Simulation summary

* Ti₂N [P4₂/mnm], In substitutional on Ti, rich limits from the elemental reference phases or the onset of spontaneous vacancy formation, neglecting secondary compound phases: DFT (r2SCAN) (remark: not checked against measurements) defect formation energy of dissolved In, Ti-rich chemical potentials, bulk In reference 3.93 eV, defect formation energy of dissolved In, N-rich chemical potentials, bulk In reference 1.72 eV
* NbAl3 [I4/mmm], Ta on Al's site, the lowest of the inequivalent sites: DFT (r2SCAN) (remark: not checked against measurements) solution energy of Ta relative to bulk Ta and bulk Al 1.37 eV